Calculated properties

Task: estimate the DFT-LDA result for MoSiGe (P3212, trigonal) (9 GPa).
Answer: softest optical mode frequency at q = 0 (negative if unstable) 159.5 cm-1

Q: What does GGA-PBEsol give for Ba2CuO2F2 (I4/mmm) (+1.8% shear strain between [110] and [001])?
A: The softest optical mode frequency at q = 0 (negative if unstable) is 82.57 cm-1.

Task: estimate the r2SCAN+D3(BJ) result for Zr2Se3Te (P3m1).
Answer: softest optical mode frequency at q = 0 (negative if unstable) 24.12 cm-1

Q: What does SevenNet-l3i5 (machine-learned potential) give for Mg4NiZn3 (P4/mmm, tetragonal) (remark: doubtful: it relaxed to a cell whose proportions differ from the given one's by over 8%)?
A: The softest optical mode frequency at q = 0 (negative if unstable) is 56.19 cm-1.

Task: estimate the r²SCAN result for Ta4N3 (I4/mmm, tetragonal).
Answer: softest optical mode frequency at q = 0 (negative if unstable) 82.69 cm-1

Q: What does HSE12 give for Pd2AlGa (P4/mmm, tetragonal)?
A: The softest optical mode frequency at q = 0 (negative if unstable) is 83.12 cm-1.

Task: estimate the GGA-PBEsol result for HfZr2Au (P4/mmm).
Answer: softest optical mode frequency at q = 0 (negative if unstable) 73.09 cm-1

Q: What does DFT-LDA give for LiLuPdSn (F-43m) (on the lattice of LiLuNiSn)?
A: The softest optical mode frequency at q = 0 (negative if unstable) is 166.9 cm-1.